Computed values

With r²SCAN, we obtain for ZnLuPO [No. 166] (ε_[0001] = +1.2%, uniaxial) a volume of 15.9 Å³ per atom. Calculations on In3ScS6 [No. 148] (-0.5% (10-10) biaxial strain) with r²SCAN yield an electron effective mass m* of 0.19 m_0.